First-principles data

Electrons in BaSr2GaO4F (I4/mcm) was studied in HSE06+SOC, where its (PF/τ)_max (300 K) equals 2.6 ×10¹⁰ W/(m K² s), its (PF/τ)_max (600 K) equals 7.0 ×10¹⁰ W/(m K² s) and its (PF/τ)_max (900 K) equals 13 ×10¹⁰ W/(m K² s).
Within r²SCAN+SOC, hole carriers in Bi14O16(SeO4)5 (C2) (remark: The holes are so heavy that they may hop rather than move in bands, which the calculation assumes) is found to have a (PF/τ)_max (300 K) of 2.8 ×10¹⁰ W/(m K² s), a (PF/τ)_max (600 K) of 3.6 ×10¹⁰ W/(m K² s) and a (PF/τ)_max (900 K) of 4.1 ×10¹⁰ W/(m K² s).
Holes in Mg6CdZnO8 (P4/mmm) was studied in r²SCAN+SOC, where its (PF/τ)_max (300 K) equals 6.9 ×10¹⁰ W/(m K² s), its (PF/τ)_max (600 K) equals 13 ×10¹⁰ W/(m K² s) and its (PF/τ)_max (900 K) equals 19 ×10¹⁰ W/(m K² s).
Within HSE06+SOC, electrons in MgZn(SO4)2 (P21/c) is found to have a (PF/τ)_max (300 K) of 3.1 ×10¹⁰ W/(m K² s), a (PF/τ)_max (600 K) of 8.5 ×10¹⁰ W/(m K² s) and a (PF/τ)_max (900 K) of 16 ×10¹⁰ W/(m K² s).